Simulation summary

Q: What does r²SCAN+rVV10 give for Y₃Pd₂Ag₃ in Cmcm?
A: The shear modulus is 29 GPa and the Young's modulus is 79 GPa.